Simulation summary

When the band of the bend of OH bonded to two Hf (the lower in wavenumber of 2 such; 2 modes per cell) at the reacting site before the step O-H* + SiCl4 → O-SiCl3* + HCl on hydroxylated (-111) surface of monoclinic HfO2 with 2.3 terminal OH/nm² and 2.3 bridging OH/nm² (simulation cell of 1.3 nm²) is calculated with rev-vdW-DF2 (remark: such values missed their lab check in r2SCAN+rVV10), the harmonic vibrational frequency (intensity-weighted average) is 939 cm⁻¹.
We ran r2SCAN ΔSCF on the magnesium–sodium complex (Mg_{Si}–Na_{i}) in quartz (SiO2) (P3_221, #154) (charge -1, atom: Na with 7 O at 2.14 to 2.74 Å and 1 Mg at 2.63 Å, part of the defect) (remark: such values missed their lab check, which had only other elements) and found that its Na 1s core-level binding energy shift relative to interstitial Na in charge state +1 is -2.55 eV, its initial-state Na 1s binding-energy shift with respect to the Na interstitial with charge +1 is -2.40 eV and its core-hole screening contribution to the Na 1s binding-energy shift with respect to the sodium interstitial with charge +1 is -0.15 eV.